SiH(NMe2)3 adsorbed on chlorinated monoclinic HfO2(-111), with 2.3 terminal Cl and 6.9 bridging Cl per nm², molecular adsorption, coverage 0.76 nm⁻² | r2SCAN+rVV10 | minimum nonbonded H(ads)···Hf(surf) distance: 3.29 angstrom | largest Δd(Si-N) on adsorption: -0.010 angstrom